Computed values

| crystal | space group | case | functional | d_min(Pd–Pd) [angstrom] | smallest separation between any palladium atom and its nearest aluminum neighbour [angstrom] | d_min(Al–Al) [angstrom] |
|---|---|---|---|---|---|---|
| Pd-Al compound Pd2Al3 | P-3m1, no. 164 | randomly located aluminum vacancy defects (V_Al), 6.0 per 100 lattice sites, or 10% of the Al sites | PBEsol | 2.78 | 2.45 | 2.79 |